Computed values

According to r²SCAN + transition-state theory with r²SCAN vibrations, orthorhombic palladium monosilicide (PdSi) [Pnma] (0.2 at.% excess Si) (remark: this method missed its lab check on diffusion in compounds; a lower path may exist) has an Arrhenius activation energy of the a-axis net-transport diffusion coefficient (not the tracer one) of Pd at 300 °C of 2.22 eV, a lg D of Pd parallel to a at 100 °C, mass-transport diffusivity rather than tracer diffusivity, D in cm² s⁻¹ of -32.7, a lg D of Pd parallel to a at 300 °C, mass-transport diffusivity rather than tracer diffusivity, D in cm² s⁻¹ of -22.6, a lg D of Pd parallel to a at 400 °C, mass-transport diffusivity rather than tracer diffusivity, D in cm² s⁻¹ of -19.7, a D0 of Pd along the a axis for net transport (not tracer diffusion) of 0.0008 cm²/s and an activation volume for net-transport (non-tracer) diffusion of Pd along the a axis of 0.75 atomic volumes.
According to r²SCAN + transition-state theory with r²SCAN vibrations, cubic PdAl [P2_13] (0.2 at.% excess Pd) (remark: this method missed its lab check on diffusion in compounds) has an activation energy for net-transport (not tracer) diffusion of Pd at 300 °C of 1.90 eV, a base-10 logarithm of the net-transport diffusion coefficient of palladium, as distinct from its tracer value, in cm²/s at 100 °C of -30.5, a base-10 logarithm of the net-transport diffusion coefficient of palladium, as distinct from its tracer value, in cm²/s at 300 °C of -21.5, a base-10 logarithm of the net-transport diffusion coefficient of palladium, as distinct from its tracer value, in cm²/s at 400 °C of -19.1, a pre-exponential factor of the net-transport (not tracer) diffusion coefficient of Pd of 1e-05 cm²/s and an activation volume for net-transport (non-tracer) diffusion of Pd of 0.85 atomic volumes.
According to PBEsol + transition-state theory with r²SCAN vibrations, trigonal Pd2Al3 [P-3m1] (0.2 at.% excess Pd) (remark: the same calculation in r2SCAN missed its lab check on diffusion in compounds; a lower path may exist) has a local Arrhenius slope −kB ∂ln D/∂(1/T) at 300 °C for net-transport, non-tracer D of Pd along c of 3.82 eV, a log10 of the mass-transport (non-tracer) diffusion coefficient of Pd along the c axis in cm²/s at 100 °C of -48.5, a log10 of the mass-transport (non-tracer) diffusion coefficient of Pd along the c axis in cm²/s at 300 °C of -30.5 and a log10 of the mass-transport (non-tracer) diffusion coefficient of Pd along the c axis in cm²/s at 400 °C of -25.5.